{"compound": "Cd4HgZnS6", "space_group": "P3m1", "method": "TASK", "computed lowest direct band-gap energy E_dir [eV]": 1.851}
{"compound": "perovskite potassium zinc fluoride", "space_group": "Pm-3m", "system": "pressure: 10 GPa", "method": "DFT (LDA)", "computed lowest direct band-gap energy E_dir [eV]": 6.755}
{"compound": "CeSnO4", "space_group": "P4/mmm", "system": "biaxially strained by -4.5% in the (001) plane, cell otherwise fixed", "method": "hybrid DFT (HSE06)", "computed lowest direct band-gap energy E_dir [eV]": 2.793, "strain energy Es [meV/atom]": 91.59, "avg. in-plane stress (+ = tension) [GPa]": -29.98}
{"compound": "LaLuSe3", "space_group": "Pnma", "method": "hybrid DFT (HSE06)", "computed lowest direct band-gap energy E_dir [eV]": 2.901}
{"compound": "Y3AlN4", "space_group": "R3m", "method": "hybrid DFT (HSE06)", "computed lowest direct band-gap energy E_dir [eV]": 3.168}
{"compound": "tetragonal germanium dioxide", "system": "ε = +2% along [110], all other strain components zero", "method": "B3LYP", "computed lowest direct band-gap energy E_dir [eV]": 3.737, "measured": "unstrained GeO2 (rutile, P42/mnm): band gap = 4.68 eV"}
{"compound": "Sr2OIBr", "space_group": "Ima2", "method": "r²SCANh", "computed lowest direct band-gap energy E_dir [eV]": 4.770}
{"compound": "Pb4ZnS4Se", "space_group": "R3m", "method": "hybrid DFT (HSE06)", "computed lowest direct band-gap energy E_dir [eV]": 1.261}